{"formula": "a single Al adatom on Al(111) with Mg in a quarter of its top layer", "xc": "transition-state theory on PBEsol with r2SCAN+rVV10's prefactor", "remark": "not checked against measurements; the added element's arrangement is assumed", "hop frequency per pathway in the easiest direction at 25 °C [s⁻¹]": 130, "hop frequency per pathway in the easiest direction at 100 °C [s⁻¹]": 20000, "hop frequency per pathway in the easiest direction at 250 °C [s⁻¹]": 6.3e+06, "hop frequency per pathway in the easiest direction at 400 °C [s⁻¹]": 1.5e+08}
{"formula": "isolated Ru adatom on Ta(110) with 25% Ga in the top layer", "xc": "transition-state theory on PBEsol with r2SCAN+rVV10's prefactor", "remark": "not checked against measurements; the added element's arrangement is assumed", "hop frequency per pathway in the easiest direction at 25 °C [s⁻¹]": 8.3e-09, "hop frequency per pathway in the easiest direction at 100 °C [s⁻¹]": 0.00012, "hop frequency per pathway in the easiest direction at 250 °C [s⁻¹]": 6.3}
{"formula": "a single Na adatom on Pt(111)", "xc": "transition-state theory on r2SCAN+rVV10", "remark": "this method missed its lab check on barriers; the program warned about an electronic state; only a scale, as the barrier is under 3 kT", "hop frequency per pathway in the easiest direction at 25 °C [s⁻¹]": 4.7e+11, "hop frequency per pathway in the easiest direction at 100 °C [s⁻¹]": 5.9e+11, "hop frequency per pathway in the easiest direction at 250 °C [s⁻¹]": 7.5e+11, "hop frequency per pathway in the easiest direction at 400 °C [s⁻¹]": 8.5e+11}
{"formula": "one Co atom adsorbed on two Ni monolayers grown pseudomorphically on Cu(111)", "xc": "transition-state theory on RPBE with PBEsol's prefactor", "remark": "not checked against measurements; the added element's arrangement is assumed", "hop frequency per pathway in the easiest direction at 25 °C [s⁻¹]": 4.1e+10, "hop frequency per pathway in the easiest direction at 100 °C [s⁻¹]": 9.8e+10}
{"formula": "a single Co adatom on Ru(0001) with Mg in a quarter of its top layer", "xc": "transition-state theory on RPBE with PBEsol's prefactor", "remark": "not checked against measurements; the added element's arrangement is assumed", "hop frequency per pathway in the easiest direction at 25 °C [s⁻¹]": 2.9e-07, "hop frequency per pathway in the easiest direction at 100 °C [s⁻¹]": 0.0022, "hop frequency per pathway in the easiest direction at 250 °C [s⁻¹]": 57, "hop frequency per pathway in the easiest direction at 400 °C [s⁻¹]": 16000}
{"formula": "Ge/Ir(100) (single adatom)", "xc": "transition-state theory on PBEsol with r2SCAN+rVV10's prefactor", "remark": "the same calculation in r2SCAN+rVV10 missed its lab check on barriers", "hop frequency per pathway in the easiest direction at 25 °C [s⁻¹]": 0.00052, "hop frequency per pathway in the easiest direction at 100 °C [s⁻¹]": 0.82, "hop frequency per pathway in the easiest direction at 250 °C [s⁻¹]": 3600, "hop frequency per pathway in the easiest direction at 400 °C [s⁻¹]": 380000}
{"formula": "isolated Au_ad on Rh(111) (biaxial tension, ε = 1.5%)", "xc": "transition-state theory on PBEsol", "remark": "not checked against measurements; only a scale, as the barrier is under 3 kT", "hop frequency per pathway in the easiest direction at 400 °C [s⁻¹]": 9.8e+10}